[r2SCAN+rVV10] ScInS3 (Cmc2_1): layer thickness between outermost nuclei = 7.17 Å, layer spacing in the crystal = 9.51 Å, shortest contact between layers = 3.75 Å
[r2SCAN+rVV10] C5H3CuIN3S (P2_1/c): layer thickness between outermost nuclei = 9.38 Å, layer spacing in the crystal = 9.93 Å, shortest contact between layers = 3.11 Å
[r2SCAN+rVV10] As2O3 (P2_1/c): layer thickness between outermost nuclei = 2.11 Å, layer spacing in the crystal = 4.37 Å, shortest contact between layers = 2.83 Å
[r2SCAN+rVV10] C10H8CdN6S2 (Cmce): layer thickness between outermost nuclei = 8.54 Å, layer spacing in the crystal = 7.49 Å, shortest contact between layers = 2.65 Å
[r2SCAN+rVV10] C14H16CoO9 (P-1): layer thickness between outermost nuclei = 9.43 Å, layer spacing in the crystal = 5.14 Å, shortest contact between layers = 1.79 Å
[r2SCAN+rVV10] Al2Se2S (C2/m): layer thickness between outermost nuclei = 7.24 Å, layer strain when freed = 0.0 %, layer spacing in the crystal = 9.84 Å, shortest contact between layers = 3.98 Å
[r2SCAN+rVV10] Nb2PtSe4S2 (C2/m): layer thickness between outermost nuclei = 3.90 Å, layer spacing in the crystal = 6.19 Å, shortest contact between layers = 3.48 Å
[r2SCAN+rVV10] C4H18Ca2Cl4O8 (P21/c): layer thickness between outermost nuclei = 5.80 Å, layer spacing in the crystal = 6.09 Å, shortest contact between layers = 2.02 Å
[r2SCAN+rVV10] Ni3CoSe8 (C2/m): layer thickness between outermost nuclei = 2.61 Å, layer strain when freed = -3.3 %, layer spacing in the crystal = 5.01 Å, shortest contact between layers = 3.25 Å
[r2SCAN+rVV10] PdV2S6 (C2/m): layer thickness between outermost nuclei = 3.51 Å, layer spacing in the crystal = 5.76 Å, shortest contact between layers = 3.37 Å
[r2SCAN+rVV10] C18H12N2O4Zn (P-1): layer thickness between outermost nuclei = 11.23 Å, layer spacing in the crystal = 7.00 Å, shortest contact between layers = 2.05 Å
[r2SCAN+rVV10] BaCoP (P4/nmm): layer thickness between outermost nuclei = 5.50 Å, layer strain when freed = -0.2 %, layer spacing in the crystal = 9.83 Å, shortest contact between layers = 5.06 Å